According to MS2, CuAgCl2 (R3m, No. 160) has a hole effective mass (harmonic mean over directions) of 1.008 m0.

According to GFN1-xTB (tight binding), W3MoSe8 (P-6m2) (-1% biaxial strain in the (0001) plane) has a hole effective mass (harmonic mean over directions) of 0.870 m0, an E(ε) − E(0) of 2.279 meV per atom and an average in-plane stress (tensile positive) of -1.958 GPa.